Calculated properties

According to r²SCAN-D4//ωB97X-D3(BJ), the gas-phase ion-pair formation e⁻ + PH2Et → PHEt⁺ (rearranged) + H⁻ + e⁻ (remark: not checked against measurements) has a thermochemical threshold energy at 0 K of 10.62 eV.

At the ωB97M-V//ωB97X-D3(BJ) level, the ionizing collision of an electron with a free SiFCl molecule producing SiCl + F⁺ + 2e (remark: not checked against measurements) shows a thermochemical threshold energy at 0 K of 23.84 eV.

At the PBE0-D3(BJ)//ωB97X-D3(BJ) level, the gas-phase dissociative electron attachment e⁻ + InBr3(SMe2) → InBr3⁻ + Me2S (remark: not checked against measurements) shows a thermochemical threshold energy at 0 K of -1.32 eV.

According to CCSD(T)//ωB97X-D3(BJ), the gas-phase DEA pathway from SnH3(NH2) to the fragment anion NH2⁻ and its neutral counterpart SnH3 (remark: not checked against measurements) has a thermochemical threshold energy at 0 K of 2.43 eV.

At the PBE0-D3(BJ)//ωB97X-D3(BJ) level, the gas-phase dissociative electron attachment e⁻ + TaF4(OSiMe3) → TaF4 + OSiMe3⁻ (remark: not checked against measurements) shows a thermochemical threshold energy at 0 K of 2.60 eV.

At the B2GP-PLYP-D3(BJ)//ωB97X-D3(BJ) level, the gas-phase dissociative ionization e⁻ + AsCl2(OtBu) → AsCl2⁺ + OtBu + 2 e⁻ (remark: not checked against measurements) shows a thermochemical threshold energy at 0 K of 11.82 eV.

At the r²SCAN-D4//ωB97X-D3(BJ) level, the electron-induced dipolar dissociation of gaseous TiCl3(OSiH3) into Cl⁻ and TiCl2(OSiH3)⁺ (remark: not checked against measurements) shows a thermochemical threshold energy at 0 K of 8.72 eV.

According to PBE0-D3(BJ)//ωB97X-D3(BJ), the gas-phase dissociative ionization e⁻ + CuH(hfac) → CuH⁺ + hfac + 2 e⁻ (hfac: hexafluoroacetylacetonato) (remark: not checked against measurements) has a thermochemical threshold energy at 0 K of 12.21 eV.

According to ωB97M-V//ωB97X-D3(BJ), the gas-phase dissociative ionization e⁻ + Hf(vinyl)(OMe)3 → Hf(OMe)3 + C2H3⁺ + 2 e⁻ (remark: not checked against measurements) has a thermochemical threshold energy at 0 K of 12.24 eV.

At the r²SCAN-D4//ωB97X-D3(BJ) level, the gas-phase ion-pair formation e⁻ + Ru(CO)3(NCMe) → Ru(CO)2(NCMe)⁻ + CO⁺ + e⁻ (NCMe: acetonitrile) (remark: not checked against measurements) shows a thermochemical threshold energy at 0 K of 14.61 eV.

At the B2GP-PLYP-D3(BJ)//ωB97X-D3(BJ) level, the gas-phase DEA channel CH2FCH2F + e⁻ → CH2FCHF⁻ (as loosely bound fragments) + H (parent molecule: 1,2-difluoroethane) (remark: not checked against measurements) shows a thermochemical threshold energy at 0 K of 1.98 eV.

According to ωB97M-V//ωB97X-D3(BJ), the ionizing collision of an electron with a free RuHCl3 molecule producing RuCl3 + H⁺ + 2e (remark: not checked against measurements; a ground state's spin is unsure) has a thermochemical threshold energy at 0 K of 15.78 eV.

According to r²SCAN-D4//ωB97X-D3(BJ), Ni⁻ production from gas-phase NiH by electron attachment with H atom loss (remark: not checked against measurements; the double hybrid and the other functionals disagree) has a thermochemical threshold energy at 0 K of 1.82 eV.

At the B2GP-PLYP-D3(BJ)//ωB97X-D3(BJ) level, the electron-induced dipolar dissociation of gaseous RuH2 into H⁻ and RuH⁺ (remark: not checked against measurements; a ground state's spin is unsure) shows a thermochemical threshold energy at 0 K of 10.21 eV.

According to ωB97M-V//ωB97X-D3(BJ), the gas-phase dissociative electron attachment e⁻ + SiMe2(OMe)2 → SiMe(OMe)2⁻ + CH3 (remark: not checked against measurements) has a thermochemical threshold energy at 0 K of 2.92 eV.

According to PBE0-D3(BJ)//ωB97X-D3(BJ), the gas-phase ion-pair formation e⁻ + AgCp → Ag⁺ + Cp⁻ + e⁻ (remark: not checked against measurements) has a thermochemical threshold energy at 0 K of 7.33 eV.

At the CCSD(T)//ωB97X-D3(BJ) level, the gas-phase dissociative electron attachment e⁻ + SnMe2Et → SnMeEt⁻ + CH3 (remark: not checked against measurements) shows a thermochemical threshold energy at 0 K of 0.85 eV.

At the ωB97M-V//ωB97X-D3(BJ) level, the electron-induced dipolar dissociation of gaseous MoO2H into H⁻ and MoO2⁺ (remark: not checked against measurements) shows a thermochemical threshold energy at 0 K of 10.90 eV.

At the ωB97M-V//ωB97X-D3(BJ) level, the dissociative attachment of a free electron to AsH(OH) (gas phase, products As(OH)⁻ and H) (remark: not checked against measurements) shows a thermochemical threshold energy at 0 K of 2.01 eV.

At the ωB97M-V//ωB97X-D3(BJ) level, the gas-phase dissociative electron attachment e⁻ + SiEtF3 → SiEtF2⁻ + F (remark: not checked against measurements) shows a thermochemical threshold energy at 0 K of 5.33 eV.

At the B2GP-PLYP-D3(BJ)//ωB97X-D3(BJ) level, the gas-phase DEA channel CH3CHFCH3 + e⁻ → CH3CHF⁻ + CH3 (parent molecule: 2-fluoropropane) (remark: not checked against measurements) shows a thermochemical threshold energy at 0 K of 3.81 eV.

At the r²SCAN-D4//ωB97X-D3(BJ) level, the gas-phase dissociative electron attachment e⁻ + AsH2(SMe) → AsH2⁻ + SMe (remark: not checked against measurements) shows a thermochemical threshold energy at 0 K of 1.20 eV.

At the CCSD(T)//ωB97X-D3(BJ) level, the ionizing collision of an electron with a free IrOCl molecule producing IrO + Cl⁺ + 2e (remark: not checked against measurements; some of this molecule's thresholds have a large triples correction; spin-contaminated; a ground state's spin is unsure) shows a thermochemical threshold energy at 0 K of 17.22 eV.

According to CCSD(T)//ωB97X-D3(BJ), the gas-phase dissociative electron attachment e⁻ + PH(tBu) → PH + tBu⁻ (remark: not checked against measurements) has a thermochemical threshold energy at 0 K of 2.61 eV.

According to r²SCAN-D4//ωB97X-D3(BJ), the dissociative attachment of a free electron to SiClI (gas phase, products SiCl⁻ and I) (remark: not checked against measurements) has a thermochemical threshold energy at 0 K of 1.60 eV.

At the ωB97M-V//ωB97X-D3(BJ) level, gas-phase negative ion formation via e⁻ + GeH2Cl → GeHCl + H⁻ (remark: not checked against measurements) shows a thermochemical threshold energy at 0 K of 1.08 eV.

At the CCSD(T)//ωB97X-D3(BJ) level, the gas-phase dissociative electron attachment e⁻ + LuF → Lu + F⁻ (remark: not checked against measurements; includes a large, rough spin-orbit shift; an atom's spin-orbit lowering may be too small) shows a thermochemical threshold energy at 0 K of 4.03 eV.

According to CCSD(T)//ωB97X-D3(BJ), the dissociative attachment of a free electron to RuHF3 (gas phase, products RuF3⁻ and H) (remark: not checked against measurements; a ground state's spin is unsure) has a thermochemical threshold energy at 0 K of -0.80 eV.

According to r²SCAN-D4//ωB97X-D3(BJ), the gas-phase dissociative electron attachment e⁻ + S(NH2)2 → H2NS⁻ + NH2 (remark: not checked against measurements) has a thermochemical threshold energy at 0 K of 1.39 eV.

According to CCSD(T)//ωB97X-D3(BJ), the dipolar dissociation (DD) channel e⁻ + ReO(OH) → [OH]⁻ + [ReO]⁺ + e⁻ (gas phase) (remark: not checked against measurements; some of this molecule's thresholds have a large triples correction; a ground state's spin is unsure) has a thermochemical threshold energy at 0 K of 11.65 eV.

According to ωB97M-V//ωB97X-D3(BJ), the reaction TaF5(PH3)(g) + e⁻ → TaF4(PH3)⁺(g) + F(g) + 2e⁻ (remark: not checked against measurements) has a thermochemical threshold energy at 0 K of 12.80 eV.

At the PBE0-D3(BJ)//ωB97X-D3(BJ) level, the gas-phase dissociative electron attachment e⁻ + cod → C8H11 (SMILES [CH]1/C=C\CC/C=C\C1) + H⁻ (parent molecule: 1,5-cyclooctadiene) (remark: not checked against measurements) shows a thermochemical threshold energy at 0 K of 2.82 eV.